Computed values

IrSbTe (P213) by r2SCAN+rVV10 → negative of the reaction energy for O2 uptake 3.77 eV per molecule, first-step O2 uptake by mass 7.2 %
AuRbTe (#63) by r2SCAN+rVV10 (remark: the crystal is unstable) → negative of the reaction energy for O2 uptake 3.97 eV per molecule
ZnNd2BaS5 (#140) by r2SCAN meta-GGA (remark: the crystal is unstable) → negative of the reaction energy for O2 uptake 5.13 eV per molecule
NaLaTe4 (P4/nbm) by r2SCAN+rVV10 (remark: the crystal is unstable) → negative of the reaction energy for O2 uptake 7.31 eV per molecule
SnZrS3 (#62) by r2SCAN+rVV10 → negative of the reaction energy for O2 uptake 7.18 eV per molecule, first-step O2 uptake by mass 5.2 %
Ag3K3Sb2 (#166) by r2SCAN+rVV10 → negative of the reaction energy for O2 uptake 6.00 eV per molecule, first-step O2 uptake by mass 3.5 %
CsTaS3 (Cmc21) by r2SCAN+rVV10 → negative of the reaction energy for O2 uptake 5.64 eV per molecule, first-step O2 uptake by mass 4.2 %
K2SbAs3Te2 (#2) by r2SCAN+rVV10 (remark: the crystal is unstable) → negative of the reaction energy for O2 uptake 5.16 eV per molecule
ZnGe2P2 (#1) by r2SCAN meta-GGA (remark: the crystal is unstable) → negative of the reaction energy for O2 uptake 6.31 eV per molecule
KCsTe3 (#36) by r2SCAN+rVV10 (remark: the crystal is unstable) → negative of the reaction energy for O2 uptake 4.15 eV per molecule
HgCuPS4 (#82) by r2SCAN meta-GGA → negative of the reaction energy for O2 uptake 5.07 eV per molecule, first-step O2 uptake by mass 6.3 %
VCuK2S4 (#70) by r2SCAN+rVV10 → negative of the reaction energy for O2 uptake 4.66 eV per molecule, first-step O2 uptake by mass 12.9 %